DFT results

- AlB2PAs2 (Imm2), +3.6% uniaxial strain along [010], other dimensions held: HSEsol calculated bandgap 1.21 eV
- TlKH2I4 (I422): DFT-PBEsol frequency of the lowest Γ-point optical mode (negative values denote imaginary frequencies) 23.28 1/cm, mean high-frequency relative permittivity 4.833, polarization-averaged long-wavelength refractive index 2.198, double refraction (n_e − n_o) -0.305
- ZnCuYCa (F-43m): DFT-r2SCAN (remark: without LO-TO splitting) ω_max(Γ) 205 1/cm
- MgSe (P4/nmm): HSE06+D3 average volume per atom 23.6 Å³/atom
- Ga3PdSr (I4mm): DFT-HSE06 heat of formation -0.65 eV per atom
- Ru2YP2 (I4/mmm): HSEsol average volume per atom 15.0 Å³/atom
- PdPt5 (P2/m): optB88-vdW average DOS within approximately ±0.4 eV of the Fermi level 1.501 states/eV per atom
- CuRhHfSi2 (I-4m2): DFT-PBEsol average DOS within approximately ±0.2 eV of the Fermi level 0.437 states/eV per atom, shear modulus (VRH average) 67.71 GPa, Young's modulus E in the Hill approximation 181.1 GPa, C11 220.9 GPa, C12 161.1 GPa, C13 154.7 GPa
- half-Heusler PtTiGe (F-43m), ε_[111] = -1%, uniaxial: WC calculated lowest direct bandgap 1.751 eV
- K2RbCsOI2 (I4mm): DFT-r2SCAN (remark: doubtful) orientationally averaged effective hole mass (harmonic average) 2.049 mₑ
- SnNi4Zr (F-43m): PBEsol+DMFT largest long-lived d-shell local moment in the paramagnetic state 0.111 μB, largest instantaneous d-shell magnetic moment 1.021 μB, quasiparticle mass enhancement factor m*/m_b 1.440
- LaKS2 (R-3m), ε_[1-100] = +3%, uniaxial: DFT-PBEsol low-frequency dielectric constant 13.1